DFT results

Task: estimate the PET-OMat-S (machine-learned potential) result for Co3 Fe3 Ge2 Li1 Si2 [R3m, #160].
Answer: volume 12.1 Å³ per atom